rhombohedral LaRu2PdGa4 in R-3m | r²SCAN | ρλ along the worst axis 31.0 ×10⁻¹⁶ Ω m²
monoclinic KCaSiO3(OH) in P21 | r²SCAN | modulus of the calcium nuclear quadrupole coupling e²Qq/h 3.29 MHz | highest ν_NQR(Ca) 0.679 MHz | principal EFG component Vzz at the H site 2.12 ×10²¹ V/m² | electric field gradient asymmetry η at the hydrogen nucleus 0.10 | modulus of the hydrogen nuclear quadrupole coupling e²Qq/h 0.146 MHz | highest ν_NQR(H) 0.113 MHz
monoclinic CaRhGe in P21/c | r²SCAN | real part of the dielectric function at 633 nm -0.36 | imaginary part of the dielectric function at 633 nm 15
RbCeBe2Cl8 in R-3 | r2SCAN+U | dNN(Be–Cl) 1.93 Å | dNN(Ce–Cl) 2.79 Å | dNN(Rb–Cl) 3.63 Å
orthorhombic Ni2Pd4As3 in Amm2 | r²SCAN | incompressibility 156 GPa
Mo3N2 in R-3c | r²SCAN | DOS at the Fermi level 0.61 per eV per atom
rhombohedral Cs2ThU3O12 in R-3m | r2SCAN shifted to the HSE06 gap + spin-orbit coupling | refractive index n (λ → ∞) 1.93 | high-frequency relative permittivity 3.72 | 589 nm refractive index 1.98 | birefringence Δn at long wavelengths 0.000 | Δn(589 nm) 0.013 | νd 22
monoclinic Cs3LaTm2Te6 in C2/m | HSE06 (remark: 4f levels left out) | computed Eg (direct) 2.57 eV | computed band gap in the presence of spin-orbit coupling 1.74 eV | computed direct gap Eg,dir with spin-orbit coupling included 2.44 eV
rhombohedral Co2Ti3W(PO4)6 in R3 | r2SCAN+U shifted to the HSE06 gap | computed absorption edge offset above Eg 0.00 eV | photon energy hν at the 10 per micron onset of direct absorption 1.61 eV | η_max of an ideal 0.5 μm thick solar cell (direct transitions only) 26.2 %
Ag2VSe4 in P-42m | r2SCAN+rVV10 | DOS at the Fermi level 0.52 per eV per atom
monoclinic Rb2Y2BiO6 in C2/m | r²SCAN | dNN(Bi–O) 2.26 Å | dNN(Y–O) 2.28 Å | dNN(Rb–O) 2.94 Å
GdAlO3 in Imma | r²SCAN | band gap pressure coefficient 10.7 meV/GPa | computed bandgap volume deformation potential αV -2.22 eV | computed logarithmic volume derivative of the minimum direct bandgap -2.43 eV | logarithmic derivative of the magnetic moment with respect to volume 0.02 | bulk modulus of elasticity 206 GPa [measured: GdAlO3 (Pnma): bulk modulus = 203 GPa]